Calculated properties

| Crystal | System | Functional | Remark | Shortest bond from adsorbate C to surface Ni [Å] |
|---|---|---|---|---|
| adsorbed W(CO)6 on bare Ni(111) | coverage 1.20 × 10¹⁴ cm⁻², molecular state | rev-vdW-DF2 | at best metastable, as a reacted form is lower in r2SCAN+rVV10 | 1.82 |